{"formula": "hexagonal La2O3", "case": "substitutional bismuth impurity at the lanthanum site", "xc": "r2SCAN", "unpaired electron count at charge 0": 0.0, "unpaired electron count at charge -2": 0.0, "unpaired electron count at charge -3": 1, "unpaired electron count at charge -4": 0.0, "μ_Bi in the PAW sphere at defect charge state q = -3 [μB]": 0.34}
{"formula": "gaseous SiCl3(NCO)", "case": "name: trichloro(isocyanato)silane", "xc": "ωB97M-V without VV10//ωB97X-D3(BJ)", "dipole moment [D]": 0.47}
{"formula": "Ru monomer on W(211)", "xc": "PBEsol", "shortest distance to an W atom at the transition state of the lowest-barrier hop [angstrom]": 2.44, "perpendicular height at the transition state for the most favourable hop, referenced to the clean surface's highest atom [angstrom]": 1.18, "q_Bader at the saddle point of the easiest hop [e]": -0.53, "unsigned Hirshfeld spin moment of the adatom in the transition state for the easiest hop [μB]": 0.00}
{"formula": "ZrF2Cl2 → ZrF2Cl + Cl (gas phase)", "xc": "ωB97M-V//ωB97X-D3(BJ)", "remark": "not checked against measurements", "bond dissociation energy D_0 [eV]": 4.99}